Calculated properties

hybrid DFT (HSE06) run on LiZnGaGeP2S2 in P-421m finished: magnetic moment = 0.0 Bohr magnetons per atom
DFT (r2SCAN) run on Ti2CdO5 in Cmcm finished: magnetic moment = 0.0 Bohr magnetons per atom
DFT (r2SCAN) run on OsRuRe8 in Pm finished: magnetic moment = 0.0 Bohr magnetons per atom
DFT (r2SCAN) run on Pt7HoGe2 in I4/mmm (remark: 4f moments left out) finished: magnetic moment = 0.0 Bohr magnetons per atom